Ti₂NbO₆ (P4₂/mnm) by DFT-r2SCAN -> mass per unit volume 4.81 g/cm³, formation energy with respect to competing phases 11 meV atom⁻¹, cohesive energy 6.77 eV per atom, electronic density of states at the Fermi level N(E_F) 0.32 per eV per atom
VTe₂ (vanadium ditelluride) (C2/m) by r²SCAN+rVV10 -> mass per unit volume 6.55 g/cm³, formation energy with respect to competing phases 99 meV atom⁻¹, cohesive energy 3.76 eV per atom, electronic density of states at the Fermi level N(E_F) 0.47 per eV per atom
Ba7Sr8BiO2(O2)15 (P1) by DFT-r2SCAN -> mass per unit volume 5.24 g/cm³, formation energy with respect to competing phases 75 meV atom⁻¹, cohesive energy 4.51 eV per atom
Hf₄BC₃ (Pm3̄m) by DFT-r2SCAN -> mass per unit volume 12.32 g/cm³, formation energy with respect to competing phases 139 meV atom⁻¹, cohesive energy 7.77 eV per atom, electronic density of states at the Fermi level N(E_F) 0.24 per eV per atom